Calculated properties

[rev-vdW-DF2] F elimination from adsorbed SiF4 to adsorbed SiF3 on Si-terminated Mo3Si(110) already carrying 14.8 F/nm², supercell area of 1.35 nm² (remark: the layer has a lower arrangement that the search missed; the barrier may be too high, as the path starts above the reactants' lowest state; the surface itself rearranges; counts from the reactant's rearranged layer; the top may be too high, as its layer is in a higher form than the reactant's; may include a further rebuilding of the surface): Si-F separation at the saddle point for the dissociating bond = 2.06 Å, absolute value of the transition-state imaginary frequency, frozen slab = 99 1/cm, Q_ads^TS (Bader, net) = -0.40 e, E_ZPE(TS) − E_ZPE(IS) = -0.03 eV